formula & space group & system & theory & density of states within about 0.2 eV of the Fermi level [states/eV per atom] & mean Fermi velocity [10⁵ m/s] & energy relative to the unstrained cell [meV/atom] & mean in-plane stress, positive in tension [GPa] \\
\hline
rock-salt niobium(IV) carbide & #225 & -1.6% equibiaxial strain in (001) & PBEsol & 0.349 & 8.363 & 15.52 & -14.17 \\